hydroxylated alpha-phase Al$_{2}$O$_{3}$ (0001) with 15.3 × 10¹⁴ bridging OH groups per cm², C atom (in CH3O3S; bonded to 3 H and S) of the adsorbed product of the step OH* + MeSO3H → O3SMe* + H2O, coverage 0.73 per nm² by r²SCAN on r²SCAN+rVV10 geometries (remark: the product may have lower forms) → Bader charge of C (ground state) -0.21 e, Bader charge of C (with the core hole, counting its charge) -1.22 e, adsorbate's gain of Bader electrons with the core hole (which overstates the charge transfer) 0.11
hydroxylated monoclinic ($\bar{1}$11) HfO$_{2}$ with surface densities of 2.3 × 10¹⁴ cm⁻² terminal OH, 2.3 × 10¹⁴ cm⁻² bridging OH and 2.3 × 10¹⁴ cm⁻² H$_{2}$O, C atom (in CHO2; bonded to H and 2 O) of reacted HCOOH (split into CHO2 (on Hf) and H (on O)), coverage 0.76 per nm² by r²SCAN on r²SCAN+rVV10 geometries (remark: other products may be lower; less sure, as electrons probably drifted into a level that the hole pulls down) → Bader charge of C (with the core hole, counting its charge) 0.52 e, adsorbate's gain of Bader electrons with the core hole (which overstates the charge transfer) 0.28
a-SiO$_{2}$ (4.1 OH/nm²), C atom (in a molecule with no bond to the surface; bonded to 2 C and S) of intact adsorbed PhSH, coverage 0.69 per nm² by r²SCAN on r²SCAN+rVV10 geometries (remark: one small patch, and a learned potential made the glass; the surface is metastable, as it has a lower form) → Bader charge of C (ground state) -0.26 e, Bader charge of C (with the core hole, counting its charge) -1.25 e, adsorbate's gain of Bader electrons with the core hole (which overstates the charge transfer) 0.07
clean Al(111), C atom (bonded to 3 H and Si; one of 3 alike) of intact adsorbed SiMe3(NMe2), coverage 0.91 per nm² by r²SCAN on r²SCAN+rVV10 geometries (remark: the hole is probably overscreened in this small cell) → Bader charge of C (with the core hole, counting its charge) -1.47 e, adsorbate's gain of Bader electrons with the core hole (which overstates the charge transfer) 0.37
4H-SiC (P6$_{3}$mc), P-on-Si substitution complexed with a B-on-Si substitution (PSi–BSi), 4H polytype, charge 0, on the Si site with 4 C at 1.89 to 1.90 Å and the Si site with 4 C at 1.88 to 1.89 Å, atom: C with 1 P at 1.82 Å, 1 B at 1.84 Å and 2 Si at 1.91 Å, 1.8 Å from the defect by r2SCAN → Bader charge of C (ground state) -2.28 e, change in the Bader charge of C (from the perfect crystal) 0.45 e
gaseous bis(1-dimethylamino-2-propoxo)nickel (Ni(dmap)2), C atom (bonded to 3 H and C; one of 2 alike), isolated molecule by r²SCAN on r²SCAN+rVV10 geometries → Bader charge of C (ground state) -0.01 e, Bader charge of C (with the core hole, counting its charge) -1.09 e
bare (010) surface of NiSi (space group Pnma, b < a and b < c), C atom (bonded to H and 2 C, and to Ni of the surface; one of 2 alike) of intact adsorbed MgCp2, coverage 0.89 per nm² by r²SCAN on r²SCAN+rVV10 geometries (remark: the thin slab distorts; the surface is metastable, as it has a lower form; partly dissociated, with a bond stretched by over 18%; at best metastable, as a reacted form is lower) → Bader charge of C (ground state) -0.07 e, Bader charge of C (with the core hole, counting its charge) -1.24 e, adsorbate's gain of Bader electrons with the core hole (which overstates the charge transfer) 0.75, range of the initial-state C 1s shifts over the like atoms (highest less lowest) 0.19 eV
clean RuAl(110) surface, C atom (bonded to 2 H, O and C; one of 4 alike) of intact adsorbed Si(OEt)4, coverage 1.00 per nm² by r²SCAN on r²SCAN+rVV10 geometries (remark: at best metastable, as a reacted form is lower) → Bader charge of C (ground state) 0.48 e, Bader charge of C (with the core hole, counting its charge) -0.61 e, adsorbate's gain of Bader electrons with the core hole (which overstates the charge transfer) 0.55, range of the initial-state C 1s shifts over the like atoms (highest less lowest) 0.42 eV
(2×1)-reconstructed Si(100) surface with each dimer atom capped by one H, C atom (in C10H14IrO4; bonded to H and 2 C; one of 2 alike) of the adsorbed product of the step Si-H* + Ir(acac)3 → Si-Ir(acac)2* + Hacac, coverage 0.85 per nm² by r²SCAN on r²SCAN+rVV10 geometries (remark: the product may have lower forms) → Bader charge of C (ground state) 0.04 e, Bader charge of C (with the core hole, counting its charge) -1.27 e, adsorbate's gain of Bader electrons with the core hole (which overstates the charge transfer) 0.19, range of the initial-state C 1s shifts over the like atoms (highest less lowest) 0.10 eV
bare Cu(111), C atom (in C8H8O2Ru; bonded to 2 H and 2 C; one of 2 alike) of reacted tricarbonyl(1,3-cyclohexadiene)ruthenium (split into C8H8O2Ru (on Cu) and CO (on Cu)), coverage 1.14 per nm² by r²SCAN on r²SCAN+rVV10 geometries (remark: other products may be lower) → Bader charge of C (ground state) 0.03 e
Ru(0001) with a quarter monolayer of atomic oxygen adsorbed at hcp hollows in a (2×2) arrangement, C atom (bonded to 3 H and C) of intact adsorbed RuCpEt(CO)2, coverage 0.99 per nm² by r²SCAN on r²SCAN+rVV10 geometries (remark: at best metastable, as a reacted form is lower; the hole is probably overscreened in this small cell) → Bader charge of C (with the core hole, counting its charge) -1.10 e, adsorbate's gain of Bader electrons with the core hole (which overstates the charge transfer) 0.69
amorphous Si$_{3}$N$_{4}$ with NH$_{2}$ and NH surface densities of 4.3 and 4.3 nm⁻², respectively, C atom (in a molecule with no bond to the surface; bonded to H and 2 O) of intact adsorbed HCOOH, coverage 0.86 per nm² by r²SCAN on r²SCAN+rVV10 geometries (remark: one small patch, and a learned potential made the glass; the surface is metastable, as it has a lower form) → Bader charge of C (ground state) 1.64 e
bare Rh(111), C atom (bonded to 3 H and Si; C-Si 1.87 Å; one of 3 alike) of intact adsorbed SiMe4, coverage 1.01 per nm² by r²SCAN on r²SCAN+rVV10 geometries → Bader charge of C (ground state) -0.74 e, range of the initial-state C 1s shifts over the like atoms (highest less lowest) 0.10 eV
bare amorphous InGaZnO4, C atom (in CHO2; bonded to H and 2 O) of reacted HCOOH (split into CHO2 (on In and Zn) and H (on O)), coverage 0.86 per nm² by r²SCAN on r²SCAN+rVV10 geometries (remark: one small patch, and a learned potential made the glass; other products may be lower) → Bader charge of C (ground state) 1.70 e
GaP (F-43m), C on P's site at the coherent twin boundary on (111), a rotation twin, charge -1 by r²SCAN (VASP) → Bader charge of C (on the site nearest the fault plane) -1.3 e, shortest C-Ga distance (on the site nearest the fault plane) 2.036 Å, displacement of C off its site (on the site nearest the fault plane) 0.00 Å, Bader charge of C (far from the fault) -1.3 e, shortest C-Ga distance (far from the fault) 2.036 Å, displacement of C off its site (far from the fault) 0.01 Å
clean Co(0001), C atom (in C7H10Pt; bonded to H, 2 C and Pt) of reacted Pt(MeCp)Me3 (split into C7H10Pt (on Co) and 2 × CH3 (on Co)), coverage 1.19 per nm² by r²SCAN on r²SCAN+rVV10 geometries (remark: other products may be lower) → Bader charge of C (ground state) -0.13 e, Bader charge of C (with the core hole, counting its charge) -1.17 e, adsorbate's gain of Bader electrons with the core hole (which overstates the charge transfer) 0.86
dimerized (100) surface of Si$_{0.5}$Ge$_{0.5}$ with (2×1) periodicity and one hydrogen atom adsorbed on each dimer atom, C atom (in C5H9N2, which has no bond to the surface; bonded to H and 2 N) of reacted 1,3-dimethylimidazol-2-ylidene (turned into C5H9N2 (with H from the slab, with no bond to the surface)), coverage 0.82 per nm² by r²SCAN on r²SCAN+rVV10 geometries (remark: one random arrangement of the alloy; other products may be lower) → Bader charge of C (ground state) 0.87 e
gaseous isopropoxodimethylaluminium (AlMe2(OiPr)), C atom (bonded to 3 H and Al; one of 2 alike), isolated molecule by r²SCAN on r²SCAN+rVV10 geometries → Bader charge of C (ground state) -0.66 e, Bader charge of C (with the core hole, counting its charge) -1.36 e, range of the initial-state C 1s shifts over the like atoms (highest less lowest) 0.08 eV
gaseous trimethylphosphine (PMe3), C atom (bonded to 3 H and P; one of 3 alike), isolated molecule by r²SCAN on r²SCAN+rVV10 geometries → Bader charge of C (ground state) -0.56 e, Bader charge of C (with the core hole, counting its charge) -1.31 e
bare Ir(111), C atom (bonded to 3 H and C; one of 2 alike) of intact adsorbed acetone, coverage 0.98 per nm² by r²SCAN on r²SCAN+rVV10 geometries → Bader charge of C (ground state) -0.07 e, Bader charge of C (with the core hole, counting its charge) -1.14 e, adsorbate's gain of Bader electrons with the core hole (which overstates the charge transfer) 0.49, range of the initial-state C 1s shifts over the like atoms (highest less lowest) 0.19 eV
gaseous diethylzinc (ZnEt2), C atom (bonded to 2 H, C and Zn; one of 2 alike), isolated molecule by r²SCAN on r²SCAN+rVV10 geometries → Bader charge of C (ground state) -0.32 e, Bader charge of C (with the core hole, counting its charge) -1.14 e
distorted form of the adsorbate-free c-TaN(100) surface, C atom (bonded to 3 H and Si, and to Ta of the surface) of intact adsorbed SiMe2(NMe2)2, coverage 0.65 per nm² by r²SCAN on r²SCAN+rVV10 geometries (remark: the thin slab distorts; the surface is metastable, as it has a lower form; partly dissociated, with a bond stretched by over 18%) → Bader charge of C (ground state) -0.72 e, Bader charge of C (with the core hole, counting its charge) -1.42 e, adsorbate's gain of Bader electrons with the core hole (which overstates the charge transfer) 0.45
TiSi (Pnma), C bound to the Ti vacancy, C next to 2 Si and 3 Ti by r2SCAN → Bader charge of C -2.23 e, Bader volume of C 13.6 Å³
clean TiN(100) surface, C atom (bonded to H and 2 C) of intact adsorbed acetylacetone (enol), coverage 0.86 per nm² by r²SCAN on r²SCAN+rVV10 geometries → Bader charge of C (ground state) -0.07 e, Bader charge of C (with the core hole, counting its charge) -1.27 e, adsorbate's gain of Bader electrons with the core hole (which overstates the charge transfer) 0.60
gaseous triethylborane (BEt3), C atom (bonded to 3 H and C; one of 3 alike), isolated molecule by r²SCAN on r²SCAN+rVV10 geometries → Bader charge of C (ground state) 0.02 e, Bader charge of C (with the core hole, counting its charge) -1.07 e
clean Mo(110), C atom (bonded to 3 H and Hf, and to 3 Mo of the surface) of intact adsorbed HfCp2Me2, coverage 0.89 per nm² by r²SCAN on r²SCAN+rVV10 geometries (remark: partly dissociated, with a bond stretched by over 18%; at best metastable, as a reacted form is lower) → Bader charge of C (ground state) -0.61 e, Bader charge of C (with the core hole, counting its charge) -1.25 e, adsorbate's gain of Bader electrons with the core hole (which overstates the charge transfer) 0.75
gaseous bis(ethylcyclopentadienyl)magnesium (Mg(EtCp)2), C atom (bonded to H, 2 C and Mg; C-C 1.42 Å, C-Mg 2.32 Å; one of 4 alike), isolated molecule by r²SCAN on r²SCAN+rVV10 geometries → Bader charge of C (ground state) -0.20 e, Bader charge of C (with the core hole, counting its charge) -1.30 e
gaseous tris(dimethylamino)silane (SiH(NMe2)3), C atom (bonded to 3 H and N; one of 6 alike), isolated molecule by r²SCAN on r²SCAN+rVV10 geometries → Bader charge of C (ground state) 0.52 e, Bader charge of C (with the core hole, counting its charge) -0.74 e, range of the initial-state C 1s shifts over the like atoms (highest less lowest) 0.09 eV
bare C54-TiSi2(001), C atom (bonded to 3 H and C; 2.5 Å above the adsorbate-free surface's top heavy atom) of intact adsorbed acetone, coverage 0.64 per nm² by r²SCAN on r²SCAN+rVV10 geometries (remark: the thin slab distorts; the surface is metastable, as it has a lower form) → Bader charge of C (ground state) -0.03 e, Bader charge of C (with the core hole, counting its charge) -1.12 e, adsorbate's gain of Bader electrons with the core hole (which overstates the charge transfer) 0.43
hydroxylated anatase TiO$_{2}$(001) surface (4.7 terminal OH/nm²), C atom (in C6H15O3Ti; bonded to 3 H and C; one of 4 alike) of the adsorbed product of the step O-Ti(OiPr)3* + H2O → O-Ti(OH)(OiPr)2* + iPrOH (earlier: Ti(OiPr)4 binds at O-H and loses OiPr as iPrOH), coverage 0.78 per nm² by r²SCAN on r²SCAN+rVV10 geometries (remark: the real surface's full reconstruction is left out; the product may have lower forms) → Bader charge of C (ground state) 0.06 e, Bader charge of C (with the core hole, counting its charge) -1.10 e, adsorbate's gain of Bader electrons with the core hole (which overstates the charge transfer) 0.11, range of the initial-state C 1s shifts over the like atoms (highest less lowest) 0.24 eV
excess carbon atom in a-W$_{2}$N, in one cell, at the most stable site, with nearby atoms W 2.04, W 2.10, W 2.21, W 2.30, W 2.30, W 2.37 Å away by r2SCAN (remark: a learned potential made the glass) → Bader charge of C -1.52 e, rough partial volume of C 4.5 Å³, largest displacement of a host atom (one of N) 1.19 Å